## amorphous SiO2 with an OH coverage of 4.1 nm⁻², etch step (*O)SiF3 + HCl(g) → *OH + SiClF3(g) (HCl breaking the last Si-O back bond; once the site has reacted with 2 HF), Si site with initial d(Si–F) = 1.57, 1.57, 1.57 Å and d(Si–O) = 1.59 Å, 1.45 nm² supercell
rev-vdW-DF2//r2SCAN+rVV10 results
remark: r2SCAN+rVV10 missed its lab check on barriers; one patch of a glass that a learned potential made; one site of one small amorphous model; the surface is metastable, as it has a lower form
activation barrier (from the adsorbed state): 1.50 eV
transition-state energy (relative to the separated reactants): 0.94 eV
reverse barrier (from the adsorbed products): 0.62 eV

## Si(001)-(2×1):H surface, apart from the reacting sites, reaction Ge2H6(g) → GeH3* + GeH3* (dissociative adsorption) at neighbouring atoms of two dimers in one row (bare Si and bare Si), lateral cell area of 2.36 nm²
rev-vdW-DF2//r2SCAN+rVV10 results
remark: r2SCAN+rVV10 missed its lab check on barriers; a lower path may exist
activation barrier (from the adsorbed state): 0.31 eV
transition-state energy (relative to the separated reactants): -0.13 eV
reverse barrier: 2.58 eV
overall barrier (largest rise from any state to a later one): 0.31 eV

## hydroxylated m-ZrO2(-111) surface (4.5 bridging OH/nm²), reaction O-H* + HfCp2Me2 → O-Hf(C5H5)2Me* + CH4 (HfCp2Me2 = bis(cyclopentadienyl)dimethylhafnium), slab cell with a surface area of 1.33 nm²
optB88-vdW//r2SCAN+rVV10 results
remark: r2SCAN+rVV10 missed its lab check on barriers; includes a rearrangement of the surface
activation barrier (from the adsorbed state): 0.45 eV

## amorphous Ta2O5 with 4.7 OH per nm², reaction O-H* + Si(nPr)(OMe)3 → O-Si(nPr)(OMe)2* + MeOH (Si(nPr)(OMe)3 = trimethoxy(propyl)silane), 1.27 nm² cell
rev-vdW-DF2//r2SCAN+rVV10 results
remark: r2SCAN+rVV10 missed its lab check on barriers; one patch of a glass that a learned potential made; the saddle may be that of another motion; the slab has a lower form
activation barrier (from the adsorbed state): 0.99 eV
transition-state energy (relative to the separated reactants): -0.34 eV

## bare Mo(110) surface, reaction PhCOOH → C7H5O2* + H* (by C-H scission; PhCOOH = benzoic acid), slab cell with a surface area of 1.12 nm²
RPBE//r2SCAN+rVV10 results
remark: r2SCAN+rVV10 missed its lab check on barriers
activation barrier (from the adsorbed state): 1.02 eV
transition-state energy (relative to the separated reactants): -0.48 eV

## otherwise H-covered Ge(110), reaction SiCl4(g) → SiCl3* + Cl* (dissociative adsorption) at two bonded surface atoms (bare Ge and bare Ge), 1.36 nm² cell
RPBE//r2SCAN+rVV10 results
remark: r2SCAN+rVV10 missed its lab check on barriers
activation barrier (from the adsorbed state): 0.89 eV
transition-state energy (relative to the separated reactants): 1.13 eV
reverse barrier: 1.39 eV
overall barrier (largest rise from any state to a later one): 1.13 eV

## otherwise clean silicon (001)-(2×1) surface, reaction H* + H* → H2(g) (recombinative desorption) at facing atoms of two dimer rows (Si-H and Ge-H), lateral cell area of 2.36 nm²
HSE06-D3(BJ)//r2SCAN+rVV10 results
remark: r2SCAN+rVV10 missed its lab check on barriers; a bare dimer is flat rather than buckled in some state; a spin crossing wasn't calculated; a state with two lone dangling bonds may have a lower, spin-polarized form
activation barrier: 2.28 eV

## bare TiN(100) slab, reaction [C6H4N3]* + MoCl5 → Cl* + [C6H4N3]MoCl4* at a full inhibitor layer of benzotriazole (bound by benzotriazole → C6H4N3* + ½ H2; 5.0 per nm²), slab cell with a surface area of 1.78 nm²
rev-vdW-DF2//r2SCAN+rVV10 results
remark: not checked against measurements; a structure isn't fully relaxed; from a constrained structure, not a true saddle; its electronic state is in doubt; the adsorbed precursor is ionized, so this holds only at about one per cell
activation barrier (from the adsorbed state): 6.58 eV

## bare Rh(111) surface, reaction BuSH → SBu* + H* (by S-H scission; BuSH = butanethiol), slab cell with a surface area of 0.99 nm²
r2SCAN+rVV10 results
remark: this method missed its lab check on barriers; r2SCAN+rVV10's magnetism here may be an artefact
activation barrier (from the adsorbed state): 0.18 eV
transition-state energy (relative to the separated reactants): -1.78 eV

## bare amorphous InGaZnO4, etch step CF3I(g) → CF3 (on 1 O) + I (on 2 Zn) (CF3I breaking its C-I bond), 1.16 nm² cell
r2SCAN+rVV10 results
remark: not checked against measurements; one patch of a glass that a learned potential made
activation barrier (from the adsorbed state): 1.62 eV
transition-state energy (relative to the separated reactants): 0.55 eV
reverse barrier: 3.57 eV

## hydroxylated bixbyite In2O3(111), with 3.4 bridging OH per nm², reaction O-H* + In(acac)3 → O-In(acac)2* + Hacac (first ligand exchange), 1.78 nm² cell
HSE06-D3(BJ)//r2SCAN+rVV10 results
remark: r2SCAN+rVV10 missed its lab check on barriers; crowded by its periodic images
activation barrier (from the adsorbed state): 0.55 eV
transition-state energy (relative to the separated reactants): -1.52 eV
reverse barrier (from the adsorbed products): 0.27 eV

## bare Ru(0001) surface, reaction SiMe3(OMe) → SiMe3* + OMe* (SiMe3(OMe) = methoxytrimethylsilane), slab cell with a surface area of 1.01 nm²
rev-vdW-DF2//r2SCAN+rVV10 results
remark: r2SCAN+rVV10 missed its lab check on barriers; from a constrained structure, not a true saddle
activation barrier (from the adsorbed state): 0.72 eV
transition-state energy (relative to the separated reactants): -0.02 eV